Calculated properties

Compound & System & Theory & Remark & Log10 of the uptake rate on W(110) over that on Si3N4 (150 °C) & Log10 of the uptake rate on W(110) over that on Si3N4 (250 °C) & Log10 of the uptake rate on W(110) over that on Si3N4 (350 °C) \\
\hline
bare W(110) vs. amorphous Si₃N₄, NH₂ and NH densities 4.3 and 4.3 nm⁻² & initial uptake of tetrakis(dimethylamido)molybdenum after the inhibitor (dimethylamino)trimethylsilane (100 Pa; a full layer wherever it stays), partial pressure of the precursor: 10 Pa & transition-state theory on rev-vdW-DF2//r²SCAN+rVV10 (no better than guessing on published processes) & this method missed its lab check on sticking probabilities; first steps on ideal surfaces, not a film's selectivity; one patch of a glass that a learned potential made; the reference surface relaxed to a lower form; the slab has a lower form; this approach missed its lab check on selectivity; uptake on W(110) may be too high & -15.1 & -12.8 & -11.3 \\